First-principles data

| Crystal | Case | Method | Remark | Zinc 2p3/2 core-electron binding energy shift (ΔCEBE) from the same level in the substrate [eV] |
|---|---|---|---|---|
| adsorbate-free wurtzite-type ZnO(10-10) | surface Zn atom (bonded to 3 O, and to N of the adsorbate; 0.1 Å below the adsorbate-free surface's top heavy atom; one of 2 alike) beside the adsorbed product of the step Sn(NMe2)4 → Sn(NMe2)3* + NMe2*, adsorbate coverage of 0.75 per nm² | HSE06 ΔSCF on r2SCAN+rVV10 geometries | its lab check passed, but had no case like this; the product may have lower forms | 0.60 |